Simulation summary

CpH adsorbed on Si-terminated TiSi(210) (axes b < c < a)
functional: optB88-vdW//rev-vdW-DF2
remark: the same calculation in rev-vdW-DF2 missed its lab check
adsorption energy (negative if bound): -0.93 eV
formation energy (against CH4(g) and H2(g)): 5.05 eV

the gas-phase dissociative electron attachment e⁻ + WF4(OH) → WF3(OH)⁻ + F
functional: r²SCAN-D4//ωB97X-D3(BJ)
remark: not checked against measurements
thermochemical threshold energy at 0 K: 3.70 eV

a free-standing (11-20) film of 6 cation layers cut from α (corundum, R-3c) Al2O3, indexed on a 4.8 × 4.8 × 13.0 Å cell, with 2 HF taken up on each face per 36 Å² cell
functional: r²SCAN+rVV10
remark: not checked against measurements
spacing between cation layers 1 and 2 (counted from the surface, mean of both faces): 2.386 Å
spacing between cation layers 2 and 3 (counted from the surface, mean of both faces): 2.375 Å
spacing between cation layers 3 and 4 (counted from the surface, mean of both faces): 2.376 Å

the gas-phase reaction BMe3(NH3) → BMe3 + NH3
functional: ωB97M-V//PBE0-D3(BJ)
remark: this method missed its lab check
bond dissociation enthalpy at 298 K: 55.0 kJ/mol
Gibbs energy of reaction at 298 K and 1 bar: 3 kJ/mol
Gibbs energy of reaction at 500 K and 1 bar: -30 kJ/mol
Gibbs energy of reaction at 700 K and 1 bar: -61 kJ/mol

the reaction Ni(acac)2* + H* → Ni(acac)* + Hacac* on Si-terminated NiSi2(111), Hacac: acetylacetone (enol), acac: acetylacetonate
functional: optB88-vdW//rev-vdW-DF2
remark: this method puts whole depositions too far uphill
reaction energy (each species adsorbed separately): -1.36 eV

bare Mo(110), MoOF4 adsorbed on a full inhibitor layer of acetylacetone (enol) (bound by Hacac → C5H7O2* + ½ H2; 3.3 per nm²), 1.54 nm² cell
functional: rev-vdW-DF2//r²SCAN+rVV10
remark: not checked against measurements; the adsorbed precursor is ionized, so this holds only at about one per cell
molecular adsorption energy (negative if bound): -1.09 eV

monoclinic HfO2(010) between Pt(111) electrodes, Hf atom (bonded to 4 O at 1.97 to 2.12 Å and 2 Pt at 2.67 to 3.29 Å; 2.7 Å into the monoclinic HfO2(010) from the electrode's outer plane) in a stack
functional: LAK ΔSCF on r²SCAN geometries
remark: atoms' shifts narrowly missed their lab check; one small model of the interface; the oxide's binding energies are probably too high
difference of the Hf 4f binding energy from that of gaseous HfF4 (the solid's counted from the Fermi level, and the gas's from the vacuum level): -9.05 eV

W(CH3)3(CH)* fragmentation step giving W(CH3)2(CH)* + CH3* on an W(110) slab
functional: r²SCAN+rVV10//rev-vdW-DF2
remark: the same calculation in rev-vdW-DF2 missed its lab check
activation barrier from the adsorbed reactant: 0.21 eV